First-principles data

Cu$_{3}$TaSe$_{4}$ (110) (P-43m) with a SrF$_{2}$ (110) (Fm-3m) overlayer by r²SCAN+rVV10 -> work of separation per unit area 0.547 J/m2, shortest interatomic distance across the interface 1.95 Å, interface dipole barrier -1.01 eV
Y$_{3}$TaO$_{7}$ (110) (C222$_{1}$) with a GaSe (0001) (P-6m2) overlayer by r²SCAN+rVV10 -> work of separation per unit area 0.441 J/m2, shortest interatomic distance across the interface 3.12 Å, interface dipole barrier -0.196 eV
P212121 BaSiO3(001) on R-3 ZnSnF6(11-20) by r²SCAN+rVV10 -> work of separation per unit area 1.05 J/m2, shortest interatomic distance across the interface 1.89 Å, interface dipole barrier -2.90 eV
MgCl$_{2}$ (0001) (P-3m1) with an In (101) (I4/mmm) overlayer by r²SCAN+rVV10 (remark: this method failed a lab check: work of separation) -> work of separation per unit area 0.211 J/m2